DFT results

triclinic Cu2InAlSeS3 (P1, #1); r2SCAN meta-GGA; one-dimensional r.m.s. amplitude of vibration of copper atoms at 298 K 0.128 angstrom; one-dimensional r.m.s. amplitude of vibration of indium atoms at 298 K 0.102 angstrom; one-dimensional r.m.s. amplitude of vibration of aluminum atoms at 298 K 0.094 angstrom; one-dimensional r.m.s. amplitude of vibration of selenium atoms at 298 K 0.095 angstrom; one-dimensional r.m.s. amplitude of vibration of sulfur atoms at 298 K 0.095 angstrom
tetragonal LaPtAuSi2 (P4/nmm, #129), 197Au Mössbauer spectrum; r2SCAN meta-GGA; quadrupole splitting ΔE_Q of Au -1.71 mm/s; gold electric field gradient (V_zz) -16.2 ×10²¹ V/m²; EFG asymmetry (Au) 0.00
triclinic TlMn(BO3)2 (P-1, #2); r²SCAN + SOC; μ_orb of Mn (spins ∥ [1 0.79 0.14]) -0.004 Bohr magnetons
Nb4AlC3 MAX phase; HSE06 + SOC; intrinsic conductivity per unit relaxation time (σ/τ) at T = 300 K 210 ×10¹⁸ per Ω m s; intrinsic conductivity per unit relaxation time (σ/τ) at T = 600 K 210 ×10¹⁸ per Ω m s; intrinsic conductivity per unit relaxation time (σ/τ) at T = 900 K 210 ×10¹⁸ per Ω m s
CuAlSe2(110) (I-42d)/PbSe(110) (Fm-3m) interface; r²SCAN+rVV10 with HSE06 band edges (remark: this method missed its lab check); valence band lineup (film measured from the substrate) -0.18 eV; conduction band lineup (film measured from the substrate) 1.98 eV
monoclinic KGaP4O12 (C2/m, #12), at 300 K; r2SCAN meta-GGA; phonon frequency below which 50% of the heat is carried for a grain size of 100 nm 70 cm^-1; phonon frequency below which 90% of the heat is carried for a grain size of 100 nm 364 cm^-1
ZrSnO4 (I-4m2), holes; HSE06 + SOC; Seebeck coefficient S at T = 300 K and doping concentration 1e+18 cm⁻³ 700 uV/K; Seebeck coefficient S at T = 300 K and doping concentration 1e+19 cm⁻³ 502 uV/K; Seebeck coefficient S at T = 300 K and doping concentration 1e+20 cm⁻³ 308 uV/K; Seebeck coefficient S at T = 300 K and doping concentration 1e+21 cm⁻³ 149 uV/K
orthorhombic Mg8Pd2Pt (Immm, #71); r2SCAN meta-GGA; platinum electric field gradient (V_zz) -11.5 ×10²¹ V/m²; EFG asymmetry (Pt) 0.44
orthorhombic Ti3AuAl2 (Cmmm, #65); r2SCAN meta-GGA; gold electric field gradient (V_zz) -28.1 ×10²¹ V/m²; EFG asymmetry (Au) 0.08; magnitude of C_Q(Au) 372 MHz; highest zero-field quadrupole resonance frequency of the Au nuclei 186 MHz
orthorhombic Ba2P (Pnnm, #58); r²SCAN+rVV10; total magnetic moment per atom 0.00 μB/atom
tetragonal Sr5Ge2As (I4/mcm, #140); r2SCAN meta-GGA; arsenic 4p occupation number per atom 4.9; occupied As 4p band center relative to the valence band maximum -2.13 eV
orthorhombic Ni2PtCu (Cmmm, #65); r2SCAN meta-GGA; EFG asymmetry (Ni) 0.38; platinum electric field gradient (V_zz) -4.19 ×10²¹ V/m²; EFG asymmetry (Pt) 0.49